PET-MAD-S 1.6 (machine-learned potential) predicts that Ga₃NaK in I4/mmm (remark: doubtful: the cell and its end members may not have kept one structure) has a formation energy referenced to the I4/mmm phases of K₂Ga₃ and Na₂Ga₃ of 4.078 meV atom⁻¹.

PBE gives ordered K₀.₅Na₁.₅Ga₃ in I4mm (remark: doubtful: it includes the strain energy of another functional's geometry) a formation energy referenced to the I4/mmm phases of K₂Ga₃ and Na₂Ga₃ of 7.057 meV atom⁻¹.